SevenNet-0 (machine-learned potential) gives Sc5BiSe4 (space group Immm, No. 71) an enthalpy of formation of -1.45 eV/atom.
BEEF-vdW predicts that Ba2PtHgN (space group P4/mmm) has an enthalpy of formation of -0.54 eV/atom.
r2SCAN+rVV10 gives Hf4Ni4BiSb3 (space group Fmm2, No. 42) (remark: doubtful: it includes the strain energy of another functional's geometry) an enthalpy of formation of -0.43 eV/atom.
LDA predicts that InAl6Sb7 (space group R3, No. 146) has an enthalpy of formation of -0.14 eV/atom.
SevenNet-0 (machine-learned potential) gives Fe7Pd (space group I4/mmm, No. 139) an enthalpy of formation of -0.03 eV/atom.
HSE06 predicts that NiSnBiSb (space group Pm, No. 6) (remark: doubtful: it includes the strain energy of another functional's geometry) has an enthalpy of formation of 0.18 eV/atom.
rev-vdW-DF2 gives SnAu2Br8 (space group P-1, No. 2) an enthalpy of formation of -0.47 eV/atom.
r²SCAN predicts that YGaF6 (space group Fm-3m, No. 225) has an enthalpy of formation of -3.67 eV/atom.
r²SCAN gives YLaAl4 (space group F-43m, No. 216) an enthalpy of formation of -0.54 eV/atom.
SevenNet-0 (machine-learned potential) gives TaRu2Ni3Al4 (space group P4mm, No. 99) an enthalpy of formation of -0.68 eV/atom.
PBEsol gives HfCuSn (space group P63/mmc, No. 194) an enthalpy of formation of -0.33 eV/atom.
r2SCAN-L gives Y2Ni4AlSi3 (space group P-4m2) an enthalpy of formation of -0.79 eV/atom.
BLYP predicts that NaLi2LaP2 (space group P-3m1, No. 164) (remark: doubtful: it includes the strain energy of another functional's geometry) has an enthalpy of formation of -1.03 eV/atom.
PET-MAD-S 1.6 (machine-learned potential) predicts that Ga4Al3As7 (space group R3, No. 146) has an enthalpy of formation of -0.52 eV/atom.
PET-OMAD-S (machine-learned potential) predicts that ordered Cs1.5Rb1.5Bi (space group P3m1, No. 156) has an enthalpy of formation of -0.37 eV/atom.
PBEsol predicts that ZrTaNb (space group P3m1, No. 156) has an enthalpy of formation of 0.08 eV/atom.
OFR2 gives Ba2Pd3SiZn4 (space group C222, No. 21) (remark: doubtful: it includes the strain energy of another functional's geometry) an enthalpy of formation of -0.42 eV/atom.
optB88-vdW predicts that TiPdAl (space group P63/mmc, No. 194) has an enthalpy of formation of -0.69 eV/atom.
PBEsol gives Cu5In4 (space group I4/mmm, No. 139) an enthalpy of formation of 0.10 eV/atom.
HSE06 gives NbMnAl (space group P63/mmc, No. 194) (remark: doubtful: it includes the strain energy of another functional's geometry) an enthalpy of formation of -0.12 eV/atom.
r²SCAN predicts that ScAl6GaAs8 (space group P3m1) has an enthalpy of formation of -0.64 eV/atom.
SOGGA predicts that Ti2IrPtNi2Zn2 (space group P-4m2) has an enthalpy of formation of -0.57 eV/atom.
HSE06 predicts that Pt3SSe2Te3 (space group P3m1, No. 156) (remark: doubtful: it includes the strain energy of another functional's geometry) has an enthalpy of formation of -0.43 eV/atom.
PBEsol predicts that Ti2Ir (space group Fd-3m, No. 227) has an enthalpy of formation of -0.60 eV/atom.